DFT results

Crystal & Symmetry & Method & Constant-volume specific heat capacity at 298 K [J/(g K)] \\
\hline
PdCs$_{2}$Sb$_{2}$ & Cmcm & r2SCAN+rVV10 & 0.199 \\
Al$_{2}$TeSe$_{2}$ & I4$_{1}$md & r2SCAN+rVV10 & 0.332 \\
BaS3 & Aea2 & r2SCAN+rVV10 & 0.389 \\
Nd2MgSnO6 & P21/c & DFT-r2SCAN & 0.374 \\
SiTe$_{2}$ (silicon ditelluride) & I$\bar{4}$2d & r2SCAN+rVV10 & 0.243 \\
BaCuPO$_{4}$F & P2$_{1}$2$_{1}$2$_{1}$ & DFT-r2SCAN & 0.464 \\
BeZnO$_{2}$ & I$\bar{4}$2d & DFT-r2SCAN & 0.617 \\
BaTi$_{2}$O$_{5}$ (barium dititanate) & Pnma & DFT-r2SCAN & 0.487 \\
SnZr$_{3}$O$_{8}$ & P$\bar{4}$3m & DFT-r2SCAN & 0.433 \\
MnFeP4O12 & C2/c & r2SCAN+U & 0.671 \\
BaLaCuO$_{5}$B & P4bm & DFT-r2SCAN & 0.397 \\
Y$_{3}$LuO$_{6}$ & C2 & DFT-r2SCAN & 0.374 \\
ZrGeSeS3 & Cmc21 & r2SCAN+rVV10 & 0.398 \\
Na$_{4}$GeO$_{4}$ (sodium orthogermanate) & P$\bar{1}$ & DFT-r2SCAN & 0.800 \\
Al$_{2}$GaSb$_{3}$ & Cc & r2SCAN+rVV10 & 0.282 \\
AgZn2GaTe4 & I-42m & r2SCAN+rVV10 & 0.235 \\
Ni$_{4}$Ti$_{3}$Sb$_{4}$ & I$\bar{4}$2m & DFT-r2SCAN & 0.292 \\
GaCu$_{2}$BSe$_{4}$ & I$\bar{4}$ & DFT-r2SCAN & 0.343 \\
FeBa$_{2}$O$_{3}$F & P4/nmm & r2SCAN+U & 0.382 \\
clinopyroxene ZnCaGe$_{2}$O$_{6}$ & - & DFT-r2SCAN & 0.540 \\
SrSbAsO$_{6}$ & P312 & DFT-r2SCAN & 0.426 \\
BiCa$_{2}$Ba$_{2}$AsO & I4mm & r2SCAN+rVV10 & 0.253 \\
HfGd$_{2}$O$_{5}$ & Cmcm & DFT-r2SCAN & 0.281 \\
La$_{2}$OSe$_{2}$ & Pnma & r2SCAN+rVV10 & 0.258 \\
B1 lead(II) telluride & - & r2SCAN+rVV10 & 0.147 \\
d-type potassium copper trifluoride & - & DFT-r2SCAN & 0.697 \\
ordered Ge$_{0.5}$Si$_{0.5}$O$_{2}$ & P3$_{1}$21 & DFT-r2SCAN & 0.583 \\
Sr$_{6}$CaHfB$_{6}$O$_{18}$ & R$\bar{3}$ & DFT-r2SCAN & 0.497 \\
ordered Mg$_{0.5}$Cd$_{0.5}$Te & R3m & r2SCAN+rVV10 & 0.244 \\
FeLiGe$_{2}$O$_{6}$ & C2/c & r2SCAN+U & 0.596 \\
PbAg$_{2}$GeS$_{4}$ & Ama2 & DFT-r2SCAN & 0.297 \\
BaNiF4 & Cmc21 & r2SCAN+U & 0.486 \\